Computed values

According to r2SCAN+rVV10, KNa2PrCl6 (R3) has an E(VB) − E(VB−1) of 0.00 eV.

At the r2SCAN level, La3Pt2Al9 (Immm) shows a formation energy from the elements of -0.73 eV atom⁻¹.

According to r2SCAN, CuPdSbS3 (P2_12_12_1) has a V_zz(Cu) of 1.83 ×10²¹ V/m², an asymmetry parameter η of the Cu EFG tensor of 0.58, a Cu quadrupolar coupling constant C_Q (absolute value) of 9.71 MHz, a highest Cu NQR frequency of 5.12 MHz, a V_zz(Sb) of -23.8 ×10²¹ V/m² and an asymmetry parameter η of the Sb EFG tensor of 0.34.

According to r2SCAN, BaCePd2As2 (P-3m1) has a V/N of 23.7 Å^3/atom.

At the r2SCAN level, CoNiZn4 (Cmmm) shows a calculated band gap of 0.00 eV.

According to r2SCAN, Ni3Ge2S2 (R-3m) has a V/N of 14.5 Å^3/atom.

According to r2SCAN, Mn2Ir5SnB2 (P4/mbm) has a Sn 5p orbital occupancy per atom of 2.8, a band center ε_5p − E_F of occupied Sn states of -5.24 eV, a B 2p orbital occupancy per atom of 2.6 and a band center ε_2p − E_F of occupied B states of -5.75 eV.

According to r2SCAN, ScCoCuIn (F-43m) has an intensity reflection coefficient at 450 nm of 43 %, an intensity reflection coefficient at 550 nm of 42 %, an intensity reflection coefficient at 633 nm of 49 % and an intensity reflection coefficient at 650 nm of 49 %.

According to r2SCAN, CaLa5Pt6 (Immm) has a V/N of 23.9 Å^3/atom.

According to r2SCAN, TiTaMo (Cmcm) has a L* value of 79, a CIE a* of 4, a CIELAB b* of 4 and a CIE 1976 a,b chroma of 6.

According to r2SCAN, Ca3Ag11 (Immm) has a mean Bader atomic volume of calcium of 15.0 Å³ and a mean Bader atomic volume of silver of 23.1 Å³.

At the r2SCAN level, CsLaW2O8 (C2/c) shows an E(VB) − E(VB−1) of 0.00 eV.